- TiNi3GeSi3 (Pm), +3% (001) biaxial strain: GGA-PBE longest Ge bond length in the first coordination shell 2.864 Å, ε_zz (z normal to the (001) plane) -3.725 %
- CrGeTe2 (Pnnm), +1.6% (001) biaxial strain: GGA-PBE longest Ge bond length in the first coordination shell 3.005 Å, ε_zz (z normal to the (001) plane) -1.448 %
- ordered Sn0.3Ge0.3Si0.4 (Imm2): GGA-PBE longest Ge bond length in the first coordination shell 2.641 Å
- Ge5Sn (P2/m), -1.2% biaxial strain in the (001) plane: GGA-PBEsol longest Ge bond length in the first coordination shell 2.610 Å, ε_zz (z normal to the (001) plane) 0.663 %
- GeSiCSn (Pmm2), at 4 gigapascals: GGA-PBE longest Ge bond length in the first coordination shell 2.683 Å, volumetric change -4.202 %
- platinum nickel germanide PtNi3Ge4 (Pm), +4.5% (001) biaxial strain: GGA-PBE longest Ge bond length in the first coordination shell 2.992 Å, ε_zz (z normal to the (001) plane) -5.079 %
- In2GeHfO7 (Cm), +1.5% (001) biaxial strain: GGA-PBEsol longest Ge bond length in the first coordination shell 1.796 Å, ε_zz (z normal to the (001) plane) -1.552 %
- ordered Ge0.5Si2.5N4 (Pm), under uniaxial strain of -2.25% in the [001] direction: GGA-PBE longest Ge bond length in the first coordination shell 1.845 Å, average transverse strain 0.632 %
- Ni2GeSi (Pmn21), +1% biaxial strain in the (010) plane: GGA-PBE longest Ge bond length in the first coordination shell 2.791 Å, ε_zz (z normal to the (010) plane) -0.900 %
- TiGeSi2N4O2 (P1): GGA-PBE longest Ge bond length in the first coordination shell 1.857 Å
- Ge2BiSbS5 (Cm), under uniaxial strain of -1% in the [001] direction: r2SCAN meta-GGA longest Ge bond length in the first coordination shell 3.453 Å, average transverse strain 0.243 %
- GeS (R3m), under uniaxial strain of -2% in the [0001] direction: GGA-PBEsol (remark: doubtful) longest Ge bond length in the first coordination shell 2.783 Å
- Ge2SiN4 (Cc), +3% (100) biaxial strain: GGA-PBEsol longest Ge bond length in the first coordination shell 1.885 Å, ε_zz (z normal to the (100) plane) -2.146 %
- Pt3PdGeSi3 (Pm), +3% (010) biaxial strain: GGA-PBE longest Ge bond length in the first coordination shell 2.951 Å, ε_zz (z normal to the (010) plane) -3.749 %
- SiGe (Imm2), -0.75% biaxial strain in the (100) plane: GGA-PBEsol longest Ge bond length in the first coordination shell 2.447 Å, ε_zz (z normal to the (100) plane) 0.396 %
- GeSi5 (P2/m), at 1 GPa: GGA-PBEsol longest Ge bond length in the first coordination shell 2.433 Å, volumetric change -1.077 %
- Si6C5Ge (Cm), at 4 GPa: GGA-PBE longest Ge bond length in the first coordination shell 2.244 Å, volumetric change -2.260 %
- ordered Ge1.5Si1.5N4 (C2), +2.4% (010) biaxial strain: GGA-PBE longest Ge bond length in the first coordination shell 1.903 Å, ε_zz (z normal to the (010) plane) -2.425 %
- SnGeTi2O8 (Pmmm): GGA-PBEsol longest Ge bond length in the first coordination shell 1.973 Å
- ordered GeS0.5Se1.5 (C2), -1% (100) biaxial strain: GGA-PBE longest Ge bond length in the first coordination shell 2.401 Å, ε_zz (z normal to the (100) plane) 1.004 %
- IrNi3GeSi3 (Pm), +1.5% biaxial strain in the (001) plane: GGA-PBEsol longest Ge bond length in the first coordination shell 2.792 Å, ε_zz (z normal to the (001) plane) -1.519 %
- ZrSn2GeSi2N8 (Pm), under uniaxial strain of -1.5% in the [001] direction: GGA-PBE longest Ge bond length in the first coordination shell 1.907 Å, average transverse strain 0.450 %
- SnGe2SiO8 (C2), -3% (100) biaxial strain: GGA-PBEsol longest Ge bond length in the first coordination shell 1.759 Å
- ordered Sn0.75Ge0.25O (Cm), at 1 gigapascals: rVV10 longest Ge bond length in the first coordination shell 1.977 Å, volumetric change -3.497 %